First-principles data

RuRh (space group P4/mmm)
functional: HSEsol
computed energy gap: 0.00 eV

SnPt3O8 (space group C2/m)
functional: DFT (r2SCAN)
enthalpy of formation: -0.93 eV atom⁻¹

Mg2PdO4 (space group Cmmm)
functional: DFT-PBEsol
B_0: 117 GPa

Ni7Cu (space group Fm-3m)
functional: OFR2
volume: 10.5 Å³/atom